Compound, System, Functional, Remark, C_Q(¹¹⁵In) [MHz], EFG tensor asymmetry
In2O3 with an amorphous structure, "In atom (bonded to 5 O; to 6 O without the defect; 3.49 Å from the defect) at interstitial H (charge -1; as a hydroxyl; nearest metals In at 2.4 Å, In at 2.5 Å, In at 2.6 Å, In at 2.8 Å and In at 3.1 Å)", r²SCAN, "such values missed their lab check, which had only other elements; a learned potential made the glass; the structure isn't a minimum in HSE06; metals trap two of the electrons, and in HSE06 such forms are almost never as stable as charge +1; includes a lasting rearrangement of the glass", -152, 0.58
amorphous indium gallium zinc oxide with an atomic ratio of In:Ga:Zn = 2:2:1, "In atom (bonded to 5 O; 2.70 Å from the defect) at interstitial H (charge -1; as a hydroxyl; nearest metals Ga at 2.3 Å, In at 2.7 Å, Ga at 2.9 Å, In at 2.9 Å and Ga at 2.9 Å)", r²SCAN, "such values missed their lab check, which had only other elements; a learned potential made the glass; metals trap two of the electrons, and in HSE06 such forms are almost never as stable as charge +1", -297, 0.76